At the TASK level, oxygen vacancy near the a-SiO₂/a-InGaZnO₄ interface (2.2 Å into the amorphous InGaZnO4 from interface 1) (remark: one site in one model; a metastable level in HSE06; the glass itself may hold the carrier; a lower structure may be missing; the same calculation in HSE06 missed its lab check) shows an Et − Ev (+2/+1), a-InGaZnO₄ of 2.26 eV.